Within MACE-MPA-0 (machine-learned potential), the (11-20) surface of MgSnAs2 (space group R3m) (6.4 Å film) is found to have a surface energy of 0.47 J/m².
A freestanding sheet of 2H epsilon-GaSe (3-layer) was studied in r2SCAN+D3(BJ), where its electron affinity equals 3.83 eV. Measurements on GaSe (phase not stated) find an electron affinity of 3.35 eV.